The reaction Mo(CO)6 → Mo(CO)5* + CO at a full inhibitor layer of trimethoxy(phenyl)silane (bound by SiPh(OMe)3 + H* → SiC8H11O2* + CH4O; 2.1 per nm²) on a-SiO2 slab with 4.1 surface OH per nm² (1.45 nm² cell, gas at 10 Pa) was studied in transition-state theory on optB88-vdW//r2SCAN+rVV10 (remark: not checked against measurements; from a constrained structure, not a true saddle; one patch of a glass that a learned potential made; the slab has a lower form; with estimated vibrations), where its log10 of the surface reaction rate constant relative to the adsorbed state, k in s⁻¹, T = 250 °C equals -6.5.

Within HSE06, Gd-doped wurtzite AlN with Gd on 16.7% of cation sites (stress-free, one quasi-random Al40Gd8N48 cell) (remark: the same calculation in r2SCAN+rVV10 missed its lab check) is found to have a thickness-mode electromechanical coupling coefficient kt² of 7.9 %.

the splitting of adsorbed BH2N(C(CH3)(NCH3))(CH3) into surface-bound BH2 and N,N'-dimethylacetamidinate fragments on the (0001) face of ruthenium (Me-amd: N,N'-dimethylacetamidinate) was studied in RPBE//rev-vdW-DF2 (remark: not checked against measurements), where its energy of reaction with all species adsorbed separately equals 0.40 eV.

Within HSE06-D3(BJ)//r2SCAN+rVV10, the reaction CBr4(g) → CBr3* + Br* (dissociative adsorption; CBr3 goes to the In atom and Br to the P atom) at the two atoms of one dimer (bare In and bare P) on clean mixed-dimer InP(001)-(2×4) surface (2.77 nm² cell) (remark: r2SCAN+rVV10 missed its lab check on barriers) is found to have a barrier height referenced to the adsorbed state of 0.79 eV, a transition-state energy relative to the separated reactants of -0.04 eV and an Ea,rev of 1.50 eV.

V_O with added H near the a-SiO2/a-InGaZnO4 interface (model 2) (0.5 Å into the amorphous SiO2 from interface 2) was studied in HSE06 (remark: one site in one model; includes a wider rearrangement of the stack; not checked against measurements), where its E_bind of H (isolated-atom reference, positive = stable against loss of the atom), EF at the amorphous InGaZnO4 CBM equals 3.47 eV.

Within r2SCAN+rVV10, NiCp2 adsorbed on bare RuAl(110) (coverage 1.00 per nm², intact) (remark: partly dissociated, with a bond stretched by over 18%) is found to have a largest C-C bond length change upon adsorption of 0.175 Å and a largest adsorption-induced change in C-H bond length of 0.097 Å.

Within r2SCAN on r2SCAN+rVV10 geometries, a free-standing (-111) film of 3 cation layers cut from monoclinic (P21/c) ZrO2 (in-plane lattice relaxed, with areas as cut, bare) (remark: not checked against measurements) is found to have an E_surf (mean of both faces) of 1.11 J/m^2, a relative energy with the bulk monoclinic (P21/c) phase set to zero of 510.7 meV per cation and a magnitude of the vacuum-level step across the film of 0.00 eV.

amorphous VN (without spin) was studied in RPBE on rescaled r2SCAN cells (remark: not checked against measurements; a learned potential made the glass), where its mass density equals 5.33 g/cm^3.

Within r2SCAN+rVV10 on rescaled rev-vdW-DF2 geometries, the Br_Si defect 5.0 Å beneath the Ni/Si-terminated (010) surface of NiSi (axes b < a < c) (remark: the same calculation in rev-vdW-DF2 missed its lab check on pure metals) is found to have an incorporation energy of Br in place of Si (Br supplied by gaseous HBr minus ½ H2, displaced atom going to crystalline Si) of 3.50 eV.

HCl on Co/Si-terminated CoSi(100) in the presence of preadsorbed silicon (16.2 × 10¹⁴ atoms/cm²) (1.17 nm² cell) was studied in rev-vdW-DF2 (remark: this method missed its lab check on clean surfaces; the surface itself rearranges; the layer rearranges into a lower form than its reference; the layer is metastable), where its adsorption energy E_ads (negative = bound) equals -0.69 eV.

A free-standing 1.78 nm thick (111) film of Ir (Fm-3m) (8 atomic layers, with 7.8 H atoms/nm² adsorbed in an ordered layer on the top face) was studied in r²SCAN, where its optimized spacing between layers 1 and 2, counted from the top surface equals 2.193 Å, its optimized spacing between layers 2 and 3, counted from the top surface equals 2.223 Å and its optimized spacing between layers 3 and 4, counted from the top surface equals 2.228 Å.

Within rev-vdW-DF2, the elementary step SiCl2F2* + * → SiCl2F* + F* on C54-TiSi2(111) with Si termination (remark: this method missed its lab check; DFT didn't follow the whole path) is found to have a barrier height from the adsorbed reactant to the transition state of 0.67 eV and a transition-state energy relative to the gas-phase reactant of 0.36 eV.

the decomposition of adsorbed SiH2F to adsorbed SiHF and adsorbed H on the silicon-terminated (10-11) face of hexagonal MoSi2 was studied in r2SCAN+rVV10//rev-vdW-DF2 (remark: not checked against measurements; the surface itself rearranges; a pose with a barely broken bond is lower), where its energy of reaction with all species adsorbed separately equals -0.60 eV.

Mg on Si's site next to interstitial H in beta-Si3N4 (P63/m) (charge 0, spin 1/2, about Cs symmetry, nucleus: N with 3 Si at 1.74 to 1.77 Å, 2.83 Å from the atom with the most spin, mean of 2 alike) was studied in HSE06, where its ¹⁴N isotropic hyperfine coupling constant equals 6.37 MHz, its ¹⁴N anisotropic hyperfine constant b (A∥ = a + 2b) equals 5.12 MHz, its ¹⁴N NQCC equals -1.45 MHz, its asymmetry parameter η equals 0.04, its spin-up minus spin-down electron count in the atom's Voronoi cell equals 0.089 electrons and its l = 0 projected spin population in the atom's PAW sphere equals 0.003 electrons.

An O atom (bonded to 1 In, 1 Ga and 1 Zn; 3.25 Å from the defect) at interstitial H (charge +1; as a hydroxyl; nearest metals In at 2.6 Å, Zn at 2.7 Å, In at 2.7 Å, In at 2.7 Å and In at 2.8 Å) in amorphous In-Ga-Zn oxide (In:Ga:Zn = 2:1:2) was studied in r²SCAN (remark: such values missed their lab check; a learned potential made the glass), where its C_Q(¹⁷O) equals -3.33 MHz and its electric field gradient asymmetry parameter equals 0.53.

Within r2SCAN ΔSCF on HSE06 geometries, a Zn atom (bonded to 4 O at 1.92 to 2.02 Å; 2.5 Å from the defect's centre; 0.4 Å into the amorphous In3GaZn2O8 from the interface) at an O vacancy with added NH (charge +3; spin moment 1 μB; 1.0 Å into the amorphous In3GaZn2O8 from the interface) in a stack of a-Al2O3-coated a-In3GaZn2O8 (remark: atoms' shifts narrowly missed their lab check; one small model of the interface; the mean of any spin-split line; includes a wider rearrangement of the stack; atoms move off their sites) is found to have a Zn 2p BE shift vs. the same atom without the defect of 0.98 eV.